Simulation summary

## SrZrSi2O7 in C2
r²SCAN results
remark: signs depend on the cell's orientation
electrons' part of the Pockels coefficient (r41): 0.59 pm/V
electrons' part of the Pockels coefficient (r43): -0.31 pm/V
electrons' part of the Pockels coefficient (r32): -0.33 pm/V
electrons' part of the Pockels coefficient (r22): 0.67 pm/V
electrons' part of the Pockels coefficient (r52): 0.58 pm/V
electrons' part of the Pockels coefficient (r63): 0.56 pm/V

## ZrNbP in Pnma
r²SCAN results
mean on site force constant (Zr): 172 N/m
mean on site force constant (Nb): 258 N/m
mean on site force constant (P): 187 N/m